Computed values

crystal; theory; R(Ni-P), central atom-ligand [Å]; IAO atomic charge at the Ni centre [e]; Bader partial charge on the Ni centre [e]
gaseous Ni(PMe3)4; PBE0-D3(BJ); 2.122; 0.15; -0.15